Task: estimate the r2SCAN + a Boltzmann size-effect model result for LaCu2Si2 (space group I4/mmm, #139) (single-crystalline, (110) top surface, I ∥ [1-11], specularity parameter p = 0 at all surfaces) (remark: not checked against measurements; its bulk resistivity comes from a calculation that missed its lab check).
Answer: square-wire resistivity at 295 K (5 nm wide) 38.0 μΩ cm, square-wire resistivity at 295 K (10 nm wide) 25.5 μΩ cm and square-wire resistivity at 295 K (20 nm wide) 18.9 μΩ cm

Task: estimate the r2SCAN + a Boltzmann size-effect model result for Ni3Sn4 (space group C2/m) ((010) top surface, current along [001], single crystal with fully diffuse surfaces) (remark: not checked against measurements; its bulk resistivity comes from a calculation that missed its lab check).
Answer: square-wire resistivity at 295 K (5 nm wide) 33.8 μΩ cm, square-wire resistivity at 295 K (10 nm wide) 24.4 μΩ cm and square-wire resistivity at 295 K (20 nm wide) 19.4 μΩ cm

Q: What does r2SCAN + a Boltzmann size-effect model give for CaAu2 (space group Imma, #74) (single-crystalline, (110) top surface, I ∥ [1-11], specularity parameter p = 0 at all surfaces) (remark: not checked against measurements; its bulk resistivity comes from a calculation that missed its lab check)?
A: The square-wire resistivity at 295 K (5 nm wide) is 51.4 μΩ cm, the square-wire resistivity at 295 K (10 nm wide) is 32.3 μΩ cm and the square-wire resistivity at 295 K (20 nm wide) is 22.7 μΩ cm.

Task: estimate the r2SCAN + a Boltzmann size-effect model result for HfAu3 (space group Pmmn) ((110) top surface, current along [001], single crystal with fully diffuse surfaces, with the a axis shorter than b) (remark: not checked against measurements; its bulk resistivity comes from a calculation that missed its lab check).
Answer: square-wire resistivity at 295 K (5 nm wide) 76.1 μΩ cm, square-wire resistivity at 295 K (10 nm wide) 55.0 μΩ cm and square-wire resistivity at 295 K (20 nm wide) 44.2 μΩ cm